Cs1 Fr1 K1 Nb1 O4 [I-4] by HSE06 (remark: doubtful: the cell and its end members may not have kept one structure) => energy of mixing from FrK2NbO4 and FrCs2NbO4 in the I-42m structure 0.813 meV/atom